Simulation summary

Compound  Symmetry  System  experiment  Theory  Remark  Result
V8Au  I4/mmm  (100) surface, 13.3 Å film  -  HISS  doubtful: a missing or small moment may come from starting with too little spin, or none  WF 3.5 eV
In3S4  I41/amd  Cd substituting for In (6-fold site), 1 in 12  -  PET-OMat-S (machine-learned potential)  doubtful  substitutional energy -0.5 eV
CaCoMnGe2  I-4m2  -  -  r²SCAN  doubtful: the run may have ended in a false, metastable or unconverged electronic or spin state  near-Fermi-level density of states (DOS, window half-width ≈ 0.4 eV) 0.652 states/eV per atom; degree of spin polarisation around E_F -18.38 %
Li4SrAs2 (11-20) surface  R-3m  8.7 Å thin film  -  SCAN  -  E_vac − E_VBM 3.9 eV
ordered In0.625Ga0.375As  R3  Hg_{Ga}, sublattice concentration 1/6  -  HSE  -  calculated electronic gap between occupied and empty levels 0.000 eV
Ta3TiC3Si (010) surface  Cm  4.6 Å thin film  -  GGA-PBEsol  -  near-Fermi-level density of states (DOS, window half-width ≈ 0.2 eV) 0.501 states/eV per atom
HfRhNiSn  F-43m  Hf_{Ni}^×, simulation box of 32 atoms  -  HSE  -  near-Fermi-level density of states (DOS, window half-width ≈ 0.4 eV) 0.425 states/eV per atom
CuBC4N4  P-43m  Bi_{Cu}, sublattice concentration 1/4  -  HSEsol  doubtful: the cell isn't fully relaxed  calculated largest spacing between adjacent energy levels near the Fermi level 2.036 eV; calculated electronic gap between occupied and empty levels 1.932 eV
SrMg6Zn4  P-6m2  Ca_{Mg} (12-fold site), sublattice concentration 1/18  -  r²SCAN+SOC  doubtful: it includes the strain energy of another functional's geometry  substitutional energy 0.1 eV
In3AlAs2Sb2  P3m1  -  -  PET-MAD-S 1.6 (machine-learned potential)  -  volume per atom 30 Å³ per atom
LaNi6Cu6  C2/m  neutral Cu vacancy (site 2 of 3), 26-atom cell, from the pure elements  -  LDA  doubtful: it includes the strain energy of another functional's geometry  formation energy E_f 1.4 eV
Ga4AlPSb4 (100) surface  Imm2  6.4 Å thin film  -  HSE  -  EA 4.6 eV
Cd3HgGe2Te8  C2  -  -  HSE  -  formation energy -0.3 eV atom⁻¹
BaMg2AgZn (100) surface  I4mm  9.1 Å thin film  -  PET-MAD-S 1.6 (machine-learned potential)  -  surface energy 0.7 J/m²
Be2Zn3SSe4 (010) surface  Cm  5.7 Å thin film  -  HSE  -  calculated energy band gap 3.0 eV
WSeTe  -  Ga substituting for W in a sheet, 6.25% Ga  -  HSE  -  near-Fermi-level density of states (DOS, window half-width ≈ 0.4 eV) 0.151 states/eV per atom
LiNbO3-type ZnTiO3  R3c  -  ZnTiO3 (R-3): band gap 3.1 eV  HSE  -  calculated largest spacing between adjacent energy levels near the Fermi level 4.556 eV; calculated electronic gap between occupied and empty levels 4.556 eV
VZnGa2 (100) surface  I-4m2  5.4 Å thin film  -  HSE  -  calculated energy band gap 0.0 eV
CsRbTe3 (110) surface  Cmc21  6.8 Å thin film  -  HSE  -  calculated minimum direct band gap 1.941 eV
Ba3Sc2O7  I4/mmm  Li_{i}^×, simulation box of 60 atoms  -  LDA  doubtful: a missing or small moment may come from starting with too little spin, or none  near-Fermi-level density of states (DOS, window half-width ≈ 0.4 eV) 0.911 states/eV per atom
KNa3Nb4O12  Im-3m  -  -  HSE  doubtful: the cell and its end members may not have kept one structure  mixing enthalpy with respect to Pm-3m KNbO3 and Pm-3m NaNbO3 1.124 meV atom⁻¹
Sr2AlGeP (010) surface  P21/m  4.2 Å thin film  -  PET-OMAD-S (machine-learned potential)  -  surface energy 0.5 J/m²
TaWO4  Cm  Vac_{W}^×, simulation box of 36 atoms  -  HSE06+D3(BJ)  -  near-Fermi-level density of states (DOS, window half-width ≈ 0.4 eV) 0.152 states/eV per atom
Ca2NF  Fd-3m  -  -  N12  -  one-third of the trace of the high-frequency dielectric tensor 4.303; long-wavelength refractive index n_∞ averaged over polarisation directions 2.074; birefringence (n_e − n_o) 0.000
Ti3Ni2AgAl15  Cm  -  -  LDA  doubtful: it includes the strain energy of another functional's geometry  formation energy -0.2 eV atom⁻¹
Ba2CoB2O6  C2/m  -  -  r²SCAN  not the ground state; doubtful  reciprocal of the direction-averaged inverse hole effective mass 5.709 mₑ
Y5Bi4S  I4/m  -  -  HSE  -  near-Fermi-level density of states (DOS, window half-width ≈ 0.2 eV) 0.209 states/eV per atom
Li2SeI6  R-3  -  -  rVV10  -  volume per atom 33 Å³ per atom
Au7CdAg2  C2/m  -  -  WC  doubtful: it includes the strain energy of another functional's geometry  mixing enthalpy with respect to C2/m Au7Ag3 and C2/m Au7Cd3 -7.231 meV atom⁻¹
Cu3AgAl3  P1  -  -  GGA-PBEsol  -  polycrystalline P-wave velocity 5.206 km s⁻¹; transverse elastic wave velocity in the polycrystal 2.527 km s⁻¹; Debye temperature Θ_D from the average sound velocity 354.0 K
ordered AlP0.6As0.4 (100) surface  C2  17.6 Å thin film  -  PET-MAD-S 1.6 (machine-learned potential)  -  surface energy 1.6 J/m²
Ba2LaTaO6  R-3  Ca_{Ta}, sublattice concentration 1/4  -  rSCAN  -  calculated largest spacing between adjacent energy levels near the Fermi level 3.478 eV; calculated electronic gap between occupied and empty levels 0.167 eV